First-principles data

| Compound | Symmetry | System | Functional | Total net spin on hafnium atoms [electrons] | Total net spin on oxygen atoms [electrons] | Total net spin on strontium atoms [electrons] | Total net spin on zirconium atoms [electrons] |
|---|---|---|---|---|---|---|---|
| HfZrO4 | Pc, monoclinic | strontium–vacancy complex (Sr_Hf–V_O), polar orthorhombic phase, Hf and Zr in alternate (001) planes, charge -1, spin 1/2, on the O site with 2 Hf and 1 Zr at a mean 2.11 Å, about C1 symmetry | PBEsol on HSE06 geometries | 0.17 | 0.32 | 0.15 | 0.36 |